First-principles data

Task: estimate the a search for surface states (r2SCAN+rVV10) result for the cadmium beryllium telluride Cd2BeTe3 (space group Cc) (remark: may differ on a face or cut of like energy).
Answer: theoretical extension of empty surface states into the gap from the conduction band edge 0.00 eV, theoretical extent of occupied surface states into the band gap 0.00 eV and theoretical energy range of the band gap covered by surface states 0.00 eV

Q: What does a search for surface states (r2SCAN+rVV10) give for the copper zirconium telluride Cu4ZrTe4 (space group I-42m)?
A: The theoretical extension of empty surface states into the gap from the conduction band edge is 0.06 eV, the theoretical extent of occupied surface states into the band gap is 0.00 eV and the theoretical energy range of the band gap covered by surface states is 0.06 eV.

Task: estimate the a search for surface states (r2SCAN) result for BeCaPH (space group P4/nmm).
Answer: theoretical extension of empty surface states into the gap from the conduction band edge 0.00 eV, theoretical extent of occupied surface states into the band gap 0.11 eV and theoretical energy range of the band gap covered by surface states 0.11 eV

Q: What does a search for surface states (r2SCAN) give for 2H-carborundum (space group P6_3mc)?
A: The theoretical extension of empty surface states into the gap from the conduction band edge is 0.80 eV, the theoretical extent of occupied surface states into the band gap is 0.02 eV and the theoretical energy range of the band gap covered by surface states is 0.82 eV.

Q: What does a search for surface states (r2SCAN) give for GaAgSi3H2Br2Cl (space group C2/m)?
A: The theoretical extension of empty surface states into the gap from the conduction band edge is 0.00 eV, the theoretical extent of occupied surface states into the band gap is 0.00 eV and the theoretical energy range of the band gap covered by surface states is 0.00 eV.

Q: What does a search for surface states (r2SCAN) give for ZnSiP2 (space group Pna21) (remark: may differ on a face or cut of like energy)?
A: The theoretical extension of empty surface states into the gap from the conduction band edge is 0.36 eV, the theoretical extent of occupied surface states into the band gap is 0.00 eV and the theoretical energy range of the band gap covered by surface states is 0.36 eV.

Task: estimate the a search for surface states (r2SCAN) result for the barium strontium titanium oxide BaSr3Ti4O12 (space group I4mm) (remark: may differ on a face or cut of like energy; a learned potential puts a cut that couldn't be used 0.16 J/m² lower).
Answer: theoretical extension of empty surface states into the gap from the conduction band edge 0.00 eV, theoretical extent of occupied surface states into the band gap 0.11 eV and theoretical energy range of the band gap covered by surface states 0.11 eV

Task: estimate the a search for surface states (r2SCAN+rVV10) result for BaPbS2 (space group P21/c).
Answer: theoretical extension of empty surface states into the gap from the conduction band edge 0.00 eV, theoretical extent of occupied surface states into the band gap 0.00 eV and theoretical energy range of the band gap covered by surface states 0.00 eV